DFT results

Within rVV10, a 2D form of orthorhombic ordered ScOCl0.5Br0.5 (No. 25) (1-layer) is found to have a calculated band gap of 3.21 eV.